| Crystal | Symmetry | Case | Functional | Remark | Distance from Ru to Si (the 3 nearest Si) [Å] | Stretching force constant between Ru and Si (the 3 nearest Si) [eV/Å²] | Distance from Ru to Si (the 4th nearest Si) [Å] | Stretching force constant between Ru and Si (the 4th nearest Si) [eV/Å²] |
|---|---|---|---|---|---|---|---|---|
| 4H-SiC | P63mc | Ru on C's site, 4H polytype, quasi-cubic (k) C site, neutral | DFT-HSE06 | from a small supercell, whose images affect the defect strongly; rough, as it relaxed to another structure than r2SCAN's; that move may be an artifact of one k-point | 2.19 | 15.6 | 2.21 | 13.9 |